compound	case	functional	remark	κ$_{Eckart}$ (highest TS, 100 °C)	κ$_{Eckart}$ (highest TS, 200 °C)	κ$_{Eckart}$ (highest TS, 300 °C)	κ$_{Eckart}$ (highest TS, 400 °C)
gas-phase abstraction Cu(P(CH3)3)(acac) + NH2 → Cu(CH3C(O)CHC(CH2)O)(P(CH3)3) + NH3	acac: acetylacetonate	ωB97M-V//ωB97X-D3(BJ)	-	8	3.5	2.4	1.9
the gas-phase ligand exchange TaHI4 + AlH3 → TaH2I3 + AlH2I	-	ωB97M-V//ωB97X-D3(BJ)	-	1	1	1	1
gas-phase reaction Hf(CH3)2Cp2 + SiH(NH2)3 → HfH(CH3)2Cp + Si(NH2)3(cyclo[CHCHCHCHCH])	second reactant: a molecular model of a hydride on nitride; surface modeled: silicon nitride	ωB97M-V//ωB97X-D3(BJ)	another of the model's groups binds in the highest saddle, which may lie too low	1	1	1	1
gas-phase formation of Nb(CH$_{3}$S)Cl$_{4}$ and HCl from NbCl$_{5}$ and CH$_{3}$SH by protonolysis	-	ωB97M-V//ωB97X-D3(BJ)	-	1.2	1.1	1.1	1.1